Computed values

Cd3Y2Pb3 (P-6m2) was studied in PET-OMat-S (machine-learned potential), where its bulk modulus equals 42 GPa.
indium sulfide (Cc) was studied in DFT (r2SCAN), where its lowest zone-center optical phonon frequency (negative if imaginary) equals 35.59 cm-1.